amorphous In-Zn-O with In:Zn = 1:3, In atom (with a share of the trapped electrons; neighbours O at 2.09, 2.22, 2.28 and 2.34 Å; nearest metal In at 2.88 Å; 2.95 Å from the defect) at interstitial H (charge -1; as a hydroxyl; nearest metals Zn at 2.3 Å, Zn at 2.3 Å, Zn at 2.4 Å, Zn at 2.5 Å and Zn at 2.7 Å) by r2SCAN (remark: such values missed their lab check, which had only other elements; a learned potential made the glass; it may ionize in a larger cell; metals trap two of the electrons, and in HSE06 such forms are almost never as stable as charge +1; includes a lasting rearrangement of the glass) -> quadrupole coupling constant C_Q of ¹¹⁵In -306 MHz, η (EFG) 0.51